{"formula": "interface-adjacent O vacancy for o-HfO₂(100) on a-SiO₂", "case": "distance from interface 2 into o-HfO₂: 0.3 Å, site bonded to 2 hafnium and 1 silicon atoms", "xc": "TASK", "remark": "one site in one model; a metastable level in HSE06; a nearby site is lower; a lower state of another sort isn't counted; the same calculation in HSE06 missed its lab check", "CTL (+1/0) relative to the o-HfO₂ VBM [eV]": 1.99}
{"formula": "an O vacancy near the interface of orthorhombic HfO2(100) on amorphous Al2O3", "case": "2.8 Å into the orthorhombic HfO2 from interface 2, at a site bonded to 4 Hf", "xc": "HISS", "remark": "one site in one model; a nearby site is lower; a lower state of another sort isn't counted; the same calculation in HSE06 missed its lab check", "CTL (+2/0) relative to the o-HfO₂ VBM [eV]": 4.40}